First-principles data

| crystal | system | functional | remark | energy relative to the mean of the two neighbouring charge states (positive if this form is never stable) [eV] |
|---|---|---|---|---|
| Ga₂O₃ (amorphous) | O vacancy (charge +1; the missing O was bonded to 3 Ga; nearest metals Ga at 1.9 Å, Ga at 2.3 Å, Ga at 2.5 Å, Ga at 2.7 Å and Ga at 2.9 Å) | HSE06 | not checked against measurements; a learned potential made the glass; the structure isn't a minimum in HSE06 | 0.83 |
| a-InGaZnO₄ cooled at a rate of 3 × 10¹² K/s | O vacancy (charge +1; the missing O was bonded to 1 In, 1 Ga and 1 Zn; nearest metals In at 1.8 Å, Ga at 2.2 Å, Zn at 2.2 Å, Zn at 2.8 Å and Ga at 3.0 Å) | HSE06 | not checked against measurements; a learned potential made the glass; it may ionize in a larger cell | 0.14 |
| amorphous GaZnO_x (Ga/Zn = 1/1) | O vacancy (charge +1; the missing O was bonded to 2 Ga and 1 Zn; nearest metals Ga at 1.8 Å, Zn at 2.2 Å, Ga at 2.9 Å, Zn at 2.9 Å and Ga at 3.2 Å) | HSE06 | not checked against measurements; a learned potential made the glass | 0.62 |